First-principles data

With rev-vdW-DF2, we obtain for the reaction Ti(CH3CH(CH3)O)4(NH)* → Ti(CH3CH(CH3)O)4* + NH* on N/Ti-terminated TiN(100) (remark: the barrier may be too low, as DFT didn't follow the whole path) a TS Ti···N distance (bond cleavage) of 3.20 Å, a magnitude of the TS imaginary frequency with the slab atoms held fixed of 77 cm^-1, a Bader charge on the adsorbate in the transition state (net) of -1.42 e and a ZPE difference between transition state and initial state of 0.01 eV.